Crystal & System & Method & Remark & Ec,int from the path's maximum slope, forward direction [MV/cm] & Intrinsic coercive field for backward switching, from the steepest slope of the energy path [MV/cm] \\
\hline
polar orthorhombic (Pca21) HfO2 with Mg on 6.25% of the cation sites and compensating vacancies on 3.12% of the O sites & stress-free, one quasi-random Hf30Mg2O62 cell, uniform polarization reversal with oxygen crossing the cation planes, through Pbcm & LDA & the same calculation in r2SCAN+rVV10 missed its lab check; real films switch at far lower fields & 23.1 & 17.4 \\